amorphous Y2Si2O7, reaction Y-O + H2O → Y-OH + H-O of one molecule with one Y-O bond, at one 2.19 Å bond picked as typical, with the attacked Y bonded to 7 O, and the leaving O to 1 Si and 2 Y at angles of 108° and 141° to the bond, in the product by r2SCAN+rVV10 (remark: a learned potential made the glass; other bonds change too; the attacked bond doesn't fully break) -> Bader charge of the attacked Y 2.29 e, Bader charge of the leaving O -1.47 e, Bader charge of the molecule's O -1.32 e, Bader charge of the transferred H 0.66 e